HSE06 predicts that an As dopant on a Si site paired with a C dopant on an O site in low quartz (SiO₂) (total magnetization (μB): 1 for q = 0, 0 for q = -1) (remark: it has rearranged away from the named sites) has a total mass-weighted distortion ΔQ (0/-1) of 2.44 amu^½ Å and a largest atomic displacement between the 0 and -1 charge states of 0.17 Å.
HSE06 predicts that a vacancy of Zn in zinc-blende ZnSe (F-43m) (net spin 1 μB at charge -1 and 0 μB at charge -2) has a total mass-weighted distortion ΔQ (-1/-2) of 3.53 amu^½ Å and a largest atomic displacement between the -1 and -2 charge states of 0.20 Å.
HSE06 predicts that a near-interface oxygen vacancy in the Al₂O₃/In-terminated InAs(001) stack (3.2 Å into the amorphous Al2O3 from interface 2, the lower cation-terminated (001) face of InAs against Al2O3, at a site bonded to 3 Al) (remark: one site in one model; one charge is only metastable; a nearby site is lower; a lower state of another sort isn't counted; this method missed its lab check; includes rebonding) has a mass-weighted distortion ΔQ (+1/0) of 15.3 amu^½ Å.
DD-r²SCAN predicts that a vacant Ge site in rutile GeO₂ (#136) (total magnetization (μB): 2 for q = -2, 1 for q = -3) has a total mass-weighted distortion ΔQ (-2/-3) of 2.34 amu^½ Å and a largest atomic displacement between the -2 and -3 charge states of 0.17 Å.
r2SCAN gives F on O's site in θ-Al2O3 (C2/m) (on the O site with 3 Al neighbours at a mean 1.79 Å, net spin 1 μB at charge 0 and 0 μB at charge -1, in a metastable form at charge -1) (remark: one charge is never the lowest (negative U)) a total mass-weighted distortion ΔQ (0/-1) of 2.93 amu^½ Å and a largest atomic displacement between the 0 and -1 charge states of 0.48 Å.
HSE06 gives a Pt dopant on a Zr site in monoclinic ZrO₂ (#14) (total magnetization (μB): 1 for q = +1, 0 for q = 0) a total mass-weighted distortion ΔQ (+1/0) of 2.13 amu^½ Å and a largest atomic displacement between the +1 and 0 charge states of 0.15 Å.
r2SCAN gives a Ru dopant on a Si site in 4H-SiC (h configuration on the Si sublattice, M(q = 0) = 0 μ_B, M(q = -1) = 1 μ_B) a total mass-weighted distortion ΔQ (0/-1) of 0.54 amu^½ Å and a largest atomic displacement between the 0 and -1 charge states of 0.07 Å.
HISS gives a Cr dopant on a La site in A-type La₂O₃ (total magnetization (μB): 1 for q = +2, 2 for q = +1) a total mass-weighted distortion ΔQ (+2/+1) of 2.74 amu^½ Å and a largest atomic displacement between the +2 and +1 charge states of 0.17 Å.
HSE06 gives a La dopant on a Ca site in fluorite CaF₂ (total magnetization (μB): 1 for q = 0, 0 for q = -1, metastable minimum for q = -1) a total mass-weighted distortion ΔQ (0/-1) of 2.20 amu^½ Å and a largest atomic displacement between the 0 and -1 charge states of 0.12 Å.
HSE06+D3(BJ) predicts that an O monovacancy near the interface of SnO(001) capped with amorphous Al₂O₃ (a-Al₂O₃ side, 4.9 Å from interface 2, site with 3 Al nearest neighbors) (remark: one site in one model; one charge is only metastable; this method missed its lab check; includes rebonding) has a mass-weighted distortion ΔQ (+1/0) of 8.2 amu^½ Å.
HISS gives a Nb dopant on a Hf site paired with H at an interstitial site in monoclinic HfO₂ (total magnetization (μB): 1 for q = -1, 2 for q = -2, metastable minimum for q = -1) (remark: the pair isn't bound at some charges) a total mass-weighted distortion ΔQ (-1/-2) of 1.57 amu^½ Å and a largest atomic displacement between the -1 and -2 charge states of 0.13 Å.
HSE06+D3(BJ) predicts that H at an interstitial site near the interface between the MoS₂ monolayer and its amorphous Al₂O₃ overlayer (d = 6.5 Å from interface 1 into a-Al₂O₃, bonding: 1 O (q = +1), 2 Al (q = -1)) (remark: one site in one model; one charge is only metastable; its depth differs with its charge; this method missed its lab check; includes rebonding) has a mass-weighted distortion ΔQ (+1/-1) of 13.0 amu^½ Å.
HSE06 predicts that aluminum on the gallium site near the interface of a-Al₂O₃ on a-InGaZnO₄ (a-InGaZnO₄ side, 2.2 Å from interface 1, site with 5 O nearest neighbors) (remark: one site in one model; includes a wider rearrangement of the stack; involves a charge at which the stack's own anions bond to each other; this method missed its lab check; includes rebonding) has a mass-weighted distortion ΔQ (+2/0) of 15.7 amu^½ Å.
HSE06 predicts that Y on Zr's site next to a vacancy of O in HfZrO4 (Pc) (on the O site with 1 Hf + 2 Zr neighbours at a mean 2.11 Å, net spin 0 μB at charge -1 and 1 μB at charge -2, in a metastable form at charge -1) (remark: one charge is never the lowest (negative U); the pair isn't bound at some charges) has a total mass-weighted distortion ΔQ (-1/-2) of 2.29 amu^½ Å and a largest atomic displacement between the -1 and -2 charge states of 0.12 Å.
HSE06 gives magnesium on the hafnium site near the interface of a-HfO₂ on a-SiO₂ (a-SiO₂ side, 0.2 Å from interface 2, site with 7 O nearest neighbors) (remark: one site in one model; includes a wider rearrangement of the stack; involves a charge at which the stack's own anions bond to each other; not converged with the cell's size; this method missed its lab check; includes rebonding) a mass-weighted distortion ΔQ (0/-2) of 21.5 amu^½ Å.
r2SCAN predicts that a N dopant on an O site paired with H at an interstitial site in beta-Ga₂O₃ (#12) (3-coordinate O site, mean O–Ga bond length 1.91 Å, spin-only moments 1 μB (charge +3) and 0 μB (charge +2), charge +2 in a higher-lying local minimum) (remark: the pair isn't bound at some charges) has a total mass-weighted distortion ΔQ (+3/+2) of 3.87 amu^½ Å and a largest atomic displacement between the +3 and +2 charge states of 0.39 Å.
HSE06 gives In on Hf's site near the interface of amorphous HfO2 on amorphous InGa3Zn2O8 (1.8 Å into the amorphous HfO2 from interface 1, at a site bonded to 6 O) (remark: one site in one model; a metastable level; involves a charge at which the stack's own anions bond to each other; this method missed its lab check; includes rebonding) a mass-weighted distortion ΔQ (+1/0) of 19.5 amu^½ Å.
r2SCAN gives an Al dopant on a Ga site paired with a vacant Ga site in wurtzite GaN (total magnetization (μB): 1 for q = -2, 0 for q = -3) a total mass-weighted distortion ΔQ (-2/-3) of 1.38 amu^½ Å and a largest atomic displacement between the -2 and -3 charge states of 0.08 Å.
r2SCAN gives a Ca dopant on an Al site paired with H at an interstitial site in wurtzite AlN (total magnetization (μB): 0 for q = 0, 1 for q = -1, metastable minimum for q = -1) (remark: one charge is never the lowest (negative U)) a total mass-weighted distortion ΔQ (0/-1) of 1.67 amu^½ Å and a largest atomic displacement between the 0 and -1 charge states of 0.65 Å.
HSE06 gives O interstitial (O_i) near the interface, o-Hf₀.₅Zr₀.₅O₂(100) on a-SiO₂ (0.4 Å into the orthorhombic Hf0.5Zr0.5O2 from interface 1, bonded to 1 Hf + 2 O at charge +2, bonded to 1 Hf + 1 Si + 1 Zr at charge -2) (remark: one site in one model; the defect moves or rebonds away from this site; this method missed its lab check; includes rebonding) a mass-weighted distortion ΔQ (0/-2) of 10.4 amu^½ Å.
HSE06 gives a vacant Al site in zinc-blende AlAs (#216) (total magnetization (μB): 3 for q = 0, 2 for q = -1) (remark: the spin is unsure) a total mass-weighted distortion ΔQ (0/-1) of 3.73 amu^½ Å and a largest atomic displacement between the 0 and -1 charge states of 0.21 Å.
HISS predicts that a Cu dopant on a Si site in zinc-blende SiGe (chemically ordered alloy, total spin moment of 0 μ_B in the -1 charge state and 1 μ_B in the -2 charge state) (remark: the spin is unsure) has a total mass-weighted distortion ΔQ (-1/-2) of 1.74 amu^½ Å and a largest atomic displacement between the -1 and -2 charge states of 0.07 Å.
HSE06 predicts that interstitial H near the HfO₂/Si(001) interface (0.1 Å into the amorphous HfO2 from interface 2, the lower (001) face of Si against HfO2, bonded to 1 O at charge +1, bonded to 1 H at charge -1) (remark: one site in one model; the defect moves or rebonds away from this site; its depth differs with its charge; this method missed its lab check; includes rebonding) has a mass-weighted distortion ΔQ (+1/-1) of 11.4 amu^½ Å.
HSE06 predicts that the S-for-C substitution in the near-interface region of SiO₂ on polar-oriented 4H-SiC (in 4H-SiC at a depth of 1.2 Å from its Si-face (0001) interface with SiO₂ (no. 1), 4 Si in the site's first shell) (remark: one site in one model; this method missed its lab check; includes rebonding) has a mass-weighted distortion ΔQ (+2/0) of 4.8 amu^½ Å.